Simulation summary

Q: What does r²SCAN + SOC + Boltzmann transport with a constant relaxation time give for Hf2CuSb3 (space group #115) (r2SCAN structure) (remark: the same calculation in r2SCAN missed its lab check on Hall coefficients for a constant mean free path; a component's sign depends on the scattering that is assumed; so anisotropic that a polycrystal's value can lie far from the mean)?
A: The ordinary Hall coefficient R_0 at 295 K in a weak field parallel to a (negative for electron-like carriers) is 2.30 ×10⁻¹⁰ m³/C, the ordinary weak-field Hall coefficient at 295 K with the field along the c axis (negative for electron-like carriers) is 1.45 ×10⁻¹⁰ m³/C and the direction-averaged ordinary low-field Hall coefficient R_H at 295 K (negative for electrons) is 2.01 ×10⁻¹⁰ m³/C.